compound  method  remark  result
Pa-3 CuS2(100) on Pbcn CaB2O4(001)  r2SCAN+rVV10  this method failed a lab check: work of separation  work of separation 0.33 J/m²
monoclinic MoO$_{2}$(10$\bar{1}$)/cubic YIr$_{2}$(110) stack  r2SCAN+rVV10  -  work of separation 2.64 J/m²; shortest distance across 2.14 Å; contact potential 2.67 eV
Pna21 CdP2(110) on P21 HfZrO4(10-2) [ferroelectric hafnia (210)]  r2SCAN+rVV10  -  work of separation 1.06 J/m²; shortest distance across 2.21 Å; interface dipole 0.56 eV
interface between Au(111) and MoN(0001) (δ-MoN structure)  r2SCAN+rVV10  -  work of separation 1.87 J/m²; work of adhesion (at most twice the metal's surface energy) 1.87 J/m²; spacing 1.73 Å
cubic GaN(100)/cubic ScN(100) stack  r2SCAN+rVV10  -  work of separation 2.11 J/m²; shortest distance across 1.93 Å; interface dipole 0.56 eV
cubic Li(100)/cubic FeNi$_{3}$(100) stack  r2SCAN+rVV10  -  work of separation 2.50 J/m²; shortest distance across 2.48 Å; contact potential -1.75 eV
hexagonal Cr$_{2}$AlC(0001)/tetragonal Ba$_{4}$Sb$_{2}$O(101) stack  r2SCAN+rVV10  this method failed a lab check: work of separation  work of separation 1.61 J/m²
P6/mmm YSi2(10-10) on R-3m PdCoO2(01-15)  r2SCAN+rVV10  -  work of separation 3.29 J/m²; shortest distance across 1.68 Å; contact potential 0.28 eV
cubic BaNbO$_{3}$(100)/cubic CuAu$_{3}$(100) stack  r2SCAN+rVV10  -  work of separation 1.90 J/m²; shortest distance across 3.50 Å; contact potential -2.82 eV
tetragonal Ti$_{5}$Se$_{4}$(110)/tetragonal BiOI(001) stack  r2SCAN+rVV10  this method failed a lab check: work of separation  work of separation 0.34 J/m²
cubic CoGa(110)/hexagonal Mg(0001) stack  r2SCAN+rVV10  -  work of separation 2.08 J/m²; shortest distance across 2.56 Å; contact potential 1.13 eV
cubic Mo$_{3}$Al$_{2}$C(100)/cubic RuGe(100) stack  r2SCAN+rVV10  this method failed a lab check: work of separation  work of separation 4.00 J/m²
interface between Ag(111) and CaF$_{2}$(110) (fluorite structure)  r2SCAN+rVV10  this method failed a lab check: a work of adhesion's change between two substrates  work of separation 0.45 J/m²; work of adhesion (at most twice the metal's surface energy) 0.45 J/m²; contact angle 129 degrees
cubic NaCl(100)/orthorhombic Sr$_{3}$Sn$_{2}$O$_{7}$(100) stack  r2SCAN+rVV10  -  work of separation 0.92 J/m²; shortest distance across 2.35 Å; interface dipole 1.18 eV
interface between Sb(0001) and TaB(111) (CrB structure)  r2SCAN+rVV10  -  work of separation 1.42 J/m²; work of adhesion (at most twice the metal's surface energy) 0.60 J/m²; contact angle 0 degrees; spacing 2.18 Å
Be(0001) on LiCl(001) (rock salt structure)  r2SCAN+rVV10  this method failed a lab check: a work of adhesion's change between two substrates  work of separation 0.24 J/m²; work of adhesion (at most twice the metal's surface energy) 0.24 J/m²; contact angle 152 degrees